Computed values

r²SCAN run on Ta8VCrC8 (P4/m) finished: formation energy = -0.7 eV per atom
r²SCAN run on HfZrZn4, (100) slab, t_film ≈ 8 Å, surface ∥ parent {11-20}_hex finished: DOS near E_F (about ±0.2 eV) = 0.971 states/eV per atom
vdW-DF3-opt2 run on Zr2TeSe3 (Cm) finished: formation energy = -1.1 eV per atom
rMS-RPBEl run on rhombohedral NaN3, (10-10) face, 7.4 Å thick film (remark: doubtful: it includes the strain energy of another functional's geometry) finished: surface energy σ = 0.4 J/m2
optB86b-vdW run on Ca2MgWN4 (Pmn21) finished: harmonic mean of the directional hole effective masses = 2.210 m_e
GGA-PBEsol run on ThPb3, (111) slab, thickness: approx. 11 Å finished: DOS near E_F (about ±0.2 eV) = 0.809 states/eV per atom
r²SCAN run on CuBS2 (I-42d), Pb substituting for Cu, 10% Pb (remark: doubtful) finished: total magnetic moment per cell = 0.287 Bohr magnetons, largest on-site spin moment = 0.035 Bohr magnetons
r²SCAN run on In4AlP2Sb3 (C2) finished: lattice parameter a = 13.73 Å, lattice parameter b = 6.215 Å, unit cell dimension c = 9.774 Å, calculated density = 5.100 g/cm³, average distance from each atom to its closest neighbor = 2.570 Å, conventional-cell β = 134.5 deg
r²SCAN run on Cr4SnS8 (F-43m), (001) face, 5.0 Å thick film finished: average distance from each atom to its closest neighbor = 2.350 Å, separation of the film's two opposite outermost atomic planes = 2.799 Å, shortest interatomic distance = 2.293 Å
GGA-PBEsol run on Sc2HfZr5N8 (I4/mmm) finished: DOS near E_F (about ±0.4 eV) = 0.297 states/eV per atom, ΔE_mix vs. Pm-3m ScZr3N4 and Pm-3m ScHf3N4 = -1.857 meV per atom
GGA-PBEsol run on Ag2CdSiSeTe3 (Cm) (remark: doubtful: the gap is so narrow that the bands may be inverted) finished: harmonic mean of the directional hole effective masses = 0.276 m_e
r²SCAN run on ThSiSe (I4/mmm), Sb substituting for Si (Sb_Si), on 1 of 10 sublattice sites (remark: doubtful) finished: substitutional energy = -0.6 eV
LDA run on B4NP2As (Cm), Zn substituting for B (next to 3 As and 1 P), 1 in 16 (remark: doubtful: it includes the strain energy of another functional's geometry) finished: substitutional energy = 2.3 eV
HSE06+D3(BJ) run on Hf2TaS3Se3 (R3), 2D form, thickness 1 layer (remark: doubtful: it includes the strain energy of another functional's geometry) finished: formation energy = -1.3 eV per atom
optB88-vdW run on Mg2InN (R-3m), (11-20) face, 9.6 Å thick film finished: E_vac − E_F = 3.6 eV
vdW-DF-cx run on CsRbAuCl (R3m) (remark: doubtful: it includes the strain energy of another functional's geometry) finished: formation energy = -1.2 eV per atom
HSE12s run on Cd3Zn2S2Te3 (R3m) finished: calculated energy gap = 0.9 eV
PET-OMat-S (machine-learned potential) run on Co2Ag3Al3 (Cm) (remark: without LO-TO splitting) finished: highest optical phonon frequency at Γ = 305 1/cm
r²SCAN run on CsAg3Se2 (C2/m), neutral Se vacancy (V_Se) (site 2 of 2), 36-atom simulation cell finished: average outward breathing displacement of the defect's nearest neighbours = -0.314 Å, displacement d_max of the most displaced host atom = 0.899 Å
r²SCAN run on In5BAs6 (Pm) finished: mean In–neighbor distance (4 nearest neighbors) = 2.629 Å
GGA-PBEsol run on TiAu2Al (Fm-3m), (110) surface, 9.0 Å film finished: surface energy σ = 1.4 J/m2
r2SCAN+rVV10 run on Zr3CoAl3Sn2 (P31m), neutral Al vacancy (V_Al), vs. pure elements, 27 atoms/cell finished: ΔE_f = 2.1 eV
HSE06 run on Co2AuCu3Sn6 (P312), (11-20) face, 10.6 Å thick film (remark: doubtful: it includes the strain energy of another functional's geometry) finished: surface energy σ = 1.1 J/m2
r²SCAN run on Pd2CuSn (P4/mmm), In substituting for Sn (In_Sn), on 1 of 8 sublattice sites finished: substitutional energy = -0.4 eV
PET-OMAD-S+D3(BJ) (machine-learned potential) run on InGaS2Se (Cmc21) finished: formation energy = -0.7 eV per atom
HISS run on HfAuN (R-3m), (11-20) face, 10.5 Å thick film (remark: doubtful: it includes the strain energy of another functional's geometry) finished: surface energy σ = 1.5 J/m2
GGA-PBEsol run on Sn6Ge3Si5 (Cm), Al substituting for Sn (Al_Sn) (site 3 of 6), on 1 of 18 sublattice sites finished: substitutional energy = 0.0 eV
r²SCAN run on AlB2-type MgB2 (P6/mmm) finished: DOS near E_F (about ±0.4 eV) = 0.221 states/eV per atom
HSE06 run on HfZrCTe (P-3m1), (11-20) surface, 7.0 Å film (remark: doubtful: it includes the strain energy of another functional's geometry) finished: surface energy σ = 1.7 J/m2
MS-PBEl run on RbClF (I4/mmm), (110) face, 8.4 Å thick film (remark: doubtful: it includes the strain energy of another functional's geometry) finished: surface energy σ = 0.1 J/m2
rev-vdW-DF2 run on TiV2Mo, (110) slab, thickness: approx. 9 Å finished: E_vac − E_F = 4.7 eV
LDA run on PtIn2 (Fm-3m), Pb substituting for Pt, 1 in 8 finished: DOS near E_F (about ±0.4 eV) = 0.385 states/eV per atom